Simulation summary

ScRuIn(10-10) surface in P-62m, t_film = 10.9 Å by MS1 (remark: doubtful: it includes the strain energy of another functional's geometry) -> E_surf 1.53 J/m^2
tetragonal perovskite PbTiO3 by HSE06 -> calculated widest band gap in the vicinity of the Fermi level 3.059 eV, calculated energy gap between occupied and unoccupied states 3.059 eV
RbScTl2Cl6 in R3, Zn-for-Tl substitution (ZnTl) (site 1 of 2), 12.5% Zn-doped by PBEsol -> average bond length at the dopant site (6 nearest neighbors) 2.651 Å, relative change in mean atomic volume -3.208 %
Ti3Nb2C4 in C2/m, (001) surface, 19.6 Å film by N12 -> work function Φ 3.08 eV
Pb4SnS4Se(010) surface in Cm, t_film = 8.4 Å by HSE03 -> calculated energy gap 1.65 eV
MnPt2Se6 in C2/m, 2D slab, 1-layer slab by HLE16 -> ionization potential (IP) 6.70 eV
BaAuGe in P213, Pt-for-Au substitution (PtAu), 25% Pt-doped by BEEF-vdW -> DOS within ~0.4 eV of EF 0.478 states/eV per atom
HfZrAg(100) surface in I4mm, t_film = 4.8 Å by PBEsol -> E_surf 1.95 J/m^2
Cs2AgCuBr6 in I4/mmm by HSE06 -> calculated energy gap 0.83 eV
LaCoAl in P21/c, (100) surface, 9.4 Å film by PBEsol -> DOS within ~0.2 eV of EF 0.862 states/eV per atom
BaSn2Te3(10-10) surface in P-3m1, t_film = 15.9 Å by r²SCAN -> E_vac − E_CBM 3.77 eV
Co3Pd4Ni in P-6m2 by OFR2 -> E_form 0.08 eV atom⁻¹